First-principles data

## Mg<sub>2</sub>CdAs<sub>2</sub>O<sub>8</sub> (P-1)
PET-OMat-S (machine-learned potential) results
modulus of rigidity (Hill average): 32.25 GPa
polycrystalline Young's modulus (Hill): 83.56 GPa
polycrystalline Poisson's ratio ν (Hill average): 0.295
speed of sound (longitudinal, polycrystalline): 5.173 km/s
transverse sound velocity v<sub>t</sub> of the polycrystalline aggregate: 2.787 km/s
Debye temperature Θ<sub>D</sub> from the average sound velocity: 389.0 K

## CeNiSi (P6<sub>3</sub>/mmc)
r²SCAN results
modulus of rigidity (Hill average): 39.50 GPa
polycrystalline Young's modulus (Hill): 105.8 GPa
elastic modulus C<sub>11</sub>: 182.4 GPa
elastic modulus C<sub>12</sub>: 106.2 GPa
elastic modulus C<sub>13</sub>: 79.20 GPa
elastic modulus C<sub>33</sub>: 123.8 GPa

## Pd<sub>5</sub>Pt (P-62m)
EAM (force field) results
modulus of rigidity (Hill average): 56.30 GPa
polycrystalline Young's modulus (Hill): 153.8 GPa
elastic modulus C<sub>11</sub>: 293.4 GPa
elastic modulus C<sub>12</sub>: 170.2 GPa
elastic modulus C<sub>13</sub>: 127.0 GPa
elastic modulus C<sub>33</sub>: 294.8 GPa

## W4GaTe4Se4 (F-43m)
SevenNet-0 (machine-learned potential) results
modulus of rigidity (Hill average): 17.38 GPa
polycrystalline Young's modulus (Hill): 48.47 GPa
elastic modulus C<sub>11</sub>: 95.29 GPa
elastic modulus C<sub>12</sub>: 67.38 GPa
elastic modulus C<sub>44</sub>: 20.12 GPa
polycrystalline Poisson's ratio ν (Hill average): 0.395

## Y<sub>2</sub>ZnHfO<sub>6</sub> (C2/m)
SevenNet-l3i5+D3(BJ) (machine-learned potential) results
modulus of rigidity (Hill average): 25.30 GPa
polycrystalline Young's modulus (Hill): 71.41 GPa
polycrystalline Poisson's ratio ν (Hill average): 0.411
speed of sound (longitudinal, polycrystalline): 4.968 km/s
transverse sound velocity v<sub>t</sub> of the polycrystalline aggregate: 1.931 km/s
Debye temperature Θ<sub>D</sub> from the average sound velocity: 279.6 K

## CTe<sub>2</sub> (Pa-3)
r2SCAN+D3(BJ) results
modulus of rigidity (Hill average): 2.49 GPa
polycrystalline Young's modulus (Hill): 6.71 GPa
elastic modulus C<sub>11</sub>: 10.46 GPa
elastic modulus C<sub>12</sub>: 5.95 GPa
elastic modulus C<sub>44</sub>: 2.65 GPa
polycrystalline Poisson's ratio ν (Hill average): 0.350

## Ca<sub>3</sub>Cu<sub>2</sub>Zn<sub>2</sub>P<sub>4</sub> (P-3m1)
BEEF-vdW results
modulus of rigidity (Hill average): 46.34 GPa
polycrystalline Young's modulus (Hill): 112.8 GPa
elastic modulus C<sub>11</sub>: 156.6 GPa
elastic modulus C<sub>12</sub>: 40.18 GPa
elastic modulus C<sub>13</sub>: 28.64 GPa

## KLiZnS2 (I-4m2), on the lattice of RbLiZnS2
PBEsol results
modulus of rigidity (Hill average): 13.95 GPa
polycrystalline Young's modulus (Hill): 35.56 GPa
elastic modulus C<sub>11</sub>: 76.00 GPa
elastic modulus C<sub>12</sub>: 5.03 GPa
elastic modulus C<sub>13</sub>: 8.85 GPa